Computed values

formula & space group & case & theory & remark & electron effective mass [m0] & observed \\
\hline
Cs2Pb2Cl3Br3 & Pmmm & +0.8% uniaxial strain along [010] & PBEsol & - & 0.20 & - \\
ClPZr & P-4m2 & - & PBEsol & - & 0.21 & - \\
GeNNaO & Pca21 & - & PBEsol & - & 0.33 & - \\
rock-salt PbSe & - & biaxial ε∥ = +2%, (111) plane & PBE & doubtful: the gap is so narrow that the bands may be inverted & 0.14 & unstrained PbSe (Fm-3m): electron mass = 0.07 m_e (300 K) \\
GeHfO4 & I-4m2 & - & LDA & - & 0.52 & - \\
HfO7Sr3Ti & I4mm & biaxially strained by +2% in the (110) plane, cell otherwise fixed & PBEsol & - & 0.67 & - \\
corundum-type Mg4O9Ta2 & - & - & PBEsol & - & 1.11 & - \\
CdF3Rb & Pm-3m & biaxial ε∥ = -1.5%, (110) plane & PBE & - & 0.43 & - \\
Al6N5P & Cm & biaxial ε∥ = -3%, (001) plane & r2SCAN & - & 0.29 & - \\
MgCdSn2O6 & R3 & - & PBE+D3(BJ) & - & 0.20 & - \\
LaLuSc2O6 & P-3m1 & - & r2SCAN & - & 0.94 & - \\
ZnSnO2 & P4mm & - & PBEsol+D3(BJ) & doubtful & 0.32 & - \\
InPS2Te2 & C2 & biaxial ε∥ = -1%, (001) plane & r²SCAN+D3(BJ) & - & 0.42 & - \\
GeSb2SeTe3 & - & 2D slab & PBEsol & doubtful: the gap is so narrow that the bands may be inverted & 0.09 & - \\
OSe3W2 & - & 2D slab & PBE & - & 0.81 & - \\
Cs2HfCl3I3 & R3m & - & PBE & doubtful & 1.64 & - \\
ordered Mg0.5Cd0.5Te & R3m & - & LDA & - & 0.10 & - \\
goethite (FeHO2) & - & [100] axis strained uniaxially by +1% & PBE & - & 2.52 & - \\
ordered Sn0.25Ge0.75Se & Pm & biaxial ε∥ = -1.5%, (001) plane & rev-vdW-DF2 & doubtful: the gap is so narrow that the bands may be inverted & 0.21 & - \\
Al2LaO6Y & I-42m & biaxial ε∥ = +2%, (100) plane & PBE & - & 0.65 & - \\
GeSiN2O & Cc & - & PBEsol & - & 0.43 & - \\
K3B2Ta2NbO12 & Amm2 & - & r2SCAN & - & 0.65 & - \\
Y3TaO7 & Cmcm & at 16 GPa & optB88-vdW & doubtful & 1.21 & - \\
ordered In0.8Al0.2P & Imm2 & pressure: 2 GPa & PBE & - & 0.09 & - \\
NiSbSc & F-43m & keeping the YNiSb lattice & PBE & doubtful: the gap is so narrow that the bands may be inverted & 0.91 & - \\
B1 FK & - & pressure: 10 GPa & rSCAN & - & 0.52 & - \\
C2HfSi & P63mc & - & optB88-vdW & - & 0.32 & - \\
Ba3O9Ti2Zr & P4mm & pressure: 15 GPa & PBEsol & - & 0.59 & - \\
C2CsLuO6 & C2/c & pressure: 20 GPa & PBE+D3(BJ) & - & 1.40 & - \\
BiSb5Te9 & - & 2D slab, uniaxial strain of +2% parallel to the shortest primitive vector, no Poisson relaxation & WC & - & 0.09 & - \\
Y3BiO4Se2 & Amm2 & -0.5% biaxial strain in the (010) plane & revPBE & - & 0.91 & - \\
β-N4Si3 & - & biaxial ε∥ = -2%, (10-10) plane & GFN1-xTB (tight binding) & - & 1.23 & N4Si3 (amorphous): electron mass = 0.5 m_e (film, approximate value) \\